Co2PtCu (R-3m, rhombohedral) was studied in r²SCAN (remark: the magnetic order is undecided), where its largest local moment equals 2.07 μ_B, its saturation magnetic polarisation J_s equals 0.98 T and its absolute value of the spin polarization at E_F equals 46 %.